Calculations on Li3Mn3TiO8 (P-1) with r2SCAN+U yield a magnetization M of 0.27 μ_B/atom.
With r2SCAN+U, we obtain for Pu2KCl7 (Cmmm) a magnetization M of 0.00 μ_B/atom.
With DFT (r2SCAN), we obtain for AgY6Si2S14 (P1) a magnetization M of 0.00 μ_B/atom.
Calculations on UPb3Li2Se6 (C2/m) with r2SCAN+rVV10 yield a magnetization M of 0.00 μ_B/atom.
Calculations on TlSrUBr6 (P-31c) with r2SCAN+U yield a magnetization M of 0.33 μ_B/atom.
With DFT (r2SCAN), we obtain for AlMn2V3 (P4mm) a magnetization M of 0.43 μ_B/atom.
Calculations on InZnLa4 (C2/m) with DFT (r2SCAN) yield a magnetization M of 0.41 μ_B/atom.
With DFT (r2SCAN), we obtain for Ta2CuBa3O9 (C2/m) a magnetization M of 0.00 μ_B/atom.